RPBE//r2SCAN+rVV10 predicts that the reaction O(g) → O(surface) on initially clean Cu(110) after adsorption of 5.6 O atoms per nm² (lateral cell area of 0.72 nm²) (remark: r2SCAN+rVV10 missed its lab check; a rebuilt layer, which a real surface needn't reach) has an average ΔE of reaction over the coverage range from zero to the present coverage of -4.40 eV.
ωB97M-V//ωB97X-D3(BJ) gives gaseous AsN (name: arsenic mononitride) a ground-state multiplicity of 1.
PBE0-D3(BJ)//ωB97X-D3(BJ) predicts that gaseous Mo(CO)2(NH3) (name: amminedicarbonylmolybdenum) (remark: not checked against measurements; a ground state's spin is unsure) has an IE_v of 6.63 eV, an adiabatic IP of 6.30 eV, an EA (vertical) of 0.69 eV and an electron affinity E(optimized neutral) − E(optimized anion) of 0.76 eV.
transition-state theory on r2SCAN+rVV10 predicts that the reaction Si-C + H2 → Si-H + H-C of one molecule with one Si-C bond in Si₃₂C₁₆O₄₈H₃₂ supercell representing OSG (SiCOH) with one CH₂ bridge per three oxygen bridges (at one 1.86 Å Si–C linkage selected for a low-energy saddle point, target Si bonded to 1 O and 3 C, leaving C to 2 H and 2 Si, with Si–C–X angles of 99°, 107° and 132°) (remark: not checked against measurements; the glass is a bond-switching model; other bonds change too; no tunnelling or back reaction) has a log10(A/s⁻¹) at 25 °C (ZPE term included in A) of 12.1, a log10 of the rate constant in s⁻¹ from the pre-reaction complex at 400 °C of -8.2, a log10 of the reaction rate per bond in s⁻¹ at 400 °C, in equilibrium with the gas at 1 bar of -13.9, a log10(A/s⁻¹) at 400 °C (ZPE term included in A) of 11.9, a log10 of the rate constant in s⁻¹ from the pre-reaction complex at 900 °C of 0.2 and a log10 of the reaction rate per bond in s⁻¹ at 900 °C, in equilibrium with the gas at 1 bar of -5.2.
ωB97M(2)//PBE0-D3(BJ) predicts that the gas-phase reaction Hf(MeCp)2Me(OMe) + H2O → Hf(MeCp)Me(OH)(OMe) + MeCpH (remark: not checked against measurements) has an enthalpy of reaction at 298 K of 24.8 kJ/mol.
HSE06 (relaxed in HSE06) + transition-state theory with r2SCAN prefactors predicts that an O vacancy in amorphous Ga-Zn oxide (Ga:Zn = 1:1) (162-atom sample no. 8) (remark: a learned potential made the glass; not checked against measurements) has an activation energy of the defect diffusion coefficient, charge +2, 100–400 °C of 2.27 eV and a log10 of the pre-exponential factor of the diffusion coefficient in cm²/s, q = +2, from 100 to 400 °C of 0.3.
r2SCAN + Boltzmann transport with a constant mean free path gives Pb₃InZr₅ (P6₃/mcm) (r²SCAN geometry) (remark: this method missed its lab check; the bands' parts of the mean Hall coefficient nearly cancel, so unequal scattering could change even its sign; so anisotropic that a polycrystal's value can lie far from the mean) a Hall carrier density at 295 K from the absolute value of the average Hall coefficient of 2.15 ×10²² cm⁻³ and a Hall mobility per nm of mean free path at 295 K of 1.18 cm²/(V s).
transition-state theory on rev-vdW-DF2//r2SCAN+rVV10 gives the reaction ZnEt2 → ZnEt* + Et* (ZnEt2 = diethylzinc) at a full inhibitor layer of (dimethylamino)trimethylsilane (bound by SiMe3(NMe2) → SiC5H14N* + ½ H2; 2.0 per nm²) on pristine Mo(110) (1.54 nm² supercell, gas pressure 10 Pa) (remark: not checked against measurements; a lower path may exist; from a constrained structure, not a true saddle; the inhibitors move aside, over an unknown barrier; the top may be a constrained point on the way into the layer; with estimated vibrations) a log10 k_fwd (k_fwd in s⁻¹, adsorbed reactant) at 250 °C of 3.4.
DFT (LDA) gives t-HfO₂:Dy (P42/nmc) with 12.5% Dy on the cation sublattice and 3.12% charge-compensating V_O on the O sublattice (zero external stress, random alloy modelled by one Hf₂₈Dy₄O₆₂ SQS) (remark: not checked against measurements; the tetragonal cell is distorted, and is tetragonal only on average; the cell is held, and may deform if free) a one third of the trace of the optical dielectric tensor of 5.08.
PBE0-D3(BJ)//ωB97X-D3(BJ) gives the gas-phase dipolar dissociation e⁻ + PtCl → Pt⁺ + Cl⁻ + e⁻ (remark: not checked against measurements) a minimum energy thermochemically required for the reaction at 0 K of 8.81 eV.
HISS gives H_i defect in amorphous In-Ga-Zn oxide, cation ratio In:Ga:Zn = 1:1:4 (per-site values, averaged) (remark: a learned potential made the glass; not checked against measurements; only 11 of 24 sites gave a value; in r2SCAN it would probably ionise first at some sites; a larger cell would probably lower r2SCAN's barrier at most sites) a lowest activation energy for one-step transfer of H from metal to oxygen forming OH, charge -1 of 1.35 eV.
B2GP-PLYP-D3(BJ)//ωB97X-D3(BJ) predicts that the gas-phase dissociative electron attachment e⁻ + ScCl2(NHMe) → ScCl(NHMe)⁻ + Cl (remark: not checked against measurements) has a minimum energy thermochemically required for the reaction at 0 K of 4.40 eV.